Formula & Space group & Method & Atomic volume [Å3/atom] \\
\hline
Si5 Yb3 & P$\bar{6}$2m & DFT (r2SCAN) & 20 \\